Computed values

Crystal; Case; Method; Remark; Energy relative to the wurtzite-type (B4) structure [meV per formula unit]
layered hexagonal AlN co-doped with 16.7 cat% Ca and 16.7 cat% Ge, held flat; 0 GPa, Al32Ca8Ge8N48 quasirandom supercell, single configuration; HSE06 on r²SCAN+rVV10 geometries; not checked against measurements; 301.7
zinc blende AlN with Si on 4.17% of the cation sites and C on 4.17% of the anion sites; stress-free, one quasi-random Al46Si2C2N46 cell; HSE06 on r²SCAN+rVV10 geometries; not checked against measurements; 51.2